DFT results

Within LAK, Hg₇Rb₂ (P3̄m1, #164) (after r2SCAN structural relaxation) is found to have a product ρλ of resistivity and mean free path (constant mean free path, along a) of 33.0 ×10⁻¹⁶ Ω m², a product ρλ of resistivity and mean free path (constant mean free path, along c) of 29.4 ×10⁻¹⁶ Ω m² and a product ρλ of resistivity and mean free path (constant mean free path, from the conductivity's mean over directions) of 31.7 ×10⁻¹⁶ Ω m².
Rh₂CsAs₂ (I4/mmm, #139) (after r2SCAN structural relaxation) was studied in LAK, where its product ρλ of resistivity and mean free path (constant mean free path, along a) equals 19.4 ×10⁻¹⁶ Ω m², its product ρλ of resistivity and mean free path (constant mean free path, along c) equals 155 ×10⁻¹⁶ Ω m² and its product ρλ of resistivity and mean free path (constant mean free path, from the conductivity's mean over directions) equals 27.3 ×10⁻¹⁶ Ω m².
Within HSE06, Pt3Al (Pm-3m) (r2SCAN structure) (remark: the lattice has imaginary phonons at 295 K in one or more functionals) is found to have a product ρλ of resistivity and mean free path (constant mean free path) of 10.3 ×10⁻¹⁶ Ω m².
Within PBEsol, B32 CdLi (after r2SCAN structural relaxation) is found to have a product ρλ of resistivity and mean free path (constant mean free path) of 10.2 ×10⁻¹⁶ Ω m².
Ga₆La (P4/nbm, #125) (after r2SCAN structural relaxation) was studied in HSE06, where its product ρλ of resistivity and mean free path (constant mean free path, along a) equals 24.3 ×10⁻¹⁶ Ω m², its product ρλ of resistivity and mean free path (constant mean free path, along c) equals 69.6 ×10⁻¹⁶ Ω m² and its product ρλ of resistivity and mean free path (constant mean free path, from the conductivity's mean over directions) equals 31.0 ×10⁻¹⁶ Ω m².
Within r2SCAN, ZrSb2 (Pnnm) (r2SCAN structure, axes c < a < b) is found to have a product ρλ of resistivity and mean free path (constant mean free path, along a) of 135 ×10⁻¹⁶ Ω m², a product ρλ of resistivity and mean free path (constant mean free path, along b) of 55.3 ×10⁻¹⁶ Ω m², a product ρλ of resistivity and mean free path (constant mean free path, along c) of 82.8 ×10⁻¹⁶ Ω m² and a product ρλ of resistivity and mean free path (constant mean free path, from the conductivity's mean over directions) of 79.8 ×10⁻¹⁶ Ω m².
Nb₃Se₄ (P6₃/m, #176) (after r2SCAN structural relaxation) was studied in LAK, where its product ρλ of resistivity and mean free path (constant mean free path, along a) equals 343 ×10⁻¹⁶ Ω m², its product ρλ of resistivity and mean free path (constant mean free path, along c) equals 17.9 ×10⁻¹⁶ Ω m² and its product ρλ of resistivity and mean free path (constant mean free path, from the conductivity's mean over directions) equals 48.6 ×10⁻¹⁶ Ω m².
Zr5AgIn3 (P63/mcm) (r2SCAN structure) was studied in PBEsol, where its product ρλ of resistivity and mean free path (constant mean free path, along a) equals 30.7 ×10⁻¹⁶ Ω m², its product ρλ of resistivity and mean free path (constant mean free path, along c) equals 9.65 ×10⁻¹⁶ Ω m² and its product ρλ of resistivity and mean free path (constant mean free path, from the conductivity's mean over directions) equals 17.8 ×10⁻¹⁶ Ω m².
Within HSE06, Cu₂HfP₂ (P3̄m1, #164) (after r2SCAN structural relaxation) is found to have a product ρλ of resistivity and mean free path (constant mean free path, along a) of 66.9 ×10⁻¹⁶ Ω m², a product ρλ of resistivity and mean free path (constant mean free path, along c) of 44.8 ×10⁻¹⁶ Ω m² and a product ρλ of resistivity and mean free path (constant mean free path, from the conductivity's mean over directions) of 57.4 ×10⁻¹⁶ Ω m².
BaSb₃ (C2/m, #12) (structure relaxed with r2SCAN, axes chosen so that a > b > c) was studied in HSE06 (remark: without dispersion, so weakly bound layers or chains may lie too far apart; its Fermi surface is small, so slight doping could change this greatly), where its product ρλ of resistivity and mean free path (constant mean free path, from the conductivity's mean over directions) equals 184 ×10⁻¹⁶ Ω m².
Rh₃La (P6₃/mmc, #194) (after r2SCAN structural relaxation) was studied in LAK, where its product ρλ of resistivity and mean free path (constant mean free path, along a) equals 12.4 ×10⁻¹⁶ Ω m², its product ρλ of resistivity and mean free path (constant mean free path, along c) equals 14.8 ×10⁻¹⁶ Ω m² and its product ρλ of resistivity and mean free path (constant mean free path, from the conductivity's mean over directions) equals 13.1 ×10⁻¹⁶ Ω m².
Rh₃Te₂ (Cmcm, #63) (geometry optimized at the r²SCAN level, axis convention a < c < b) was studied in r²SCAN+SOC, where its product ρλ of resistivity and mean free path (constant mean free path, along a) equals 10.6 ×10⁻¹⁶ Ω m², its product ρλ of resistivity and mean free path (constant mean free path, along b) equals 24.2 ×10⁻¹⁶ Ω m², its product ρλ of resistivity and mean free path (constant mean free path, along c) equals 26.5 ×10⁻¹⁶ Ω m² and its product ρλ of resistivity and mean free path (constant mean free path, from the conductivity's mean over directions) equals 17.3 ×10⁻¹⁶ Ω m².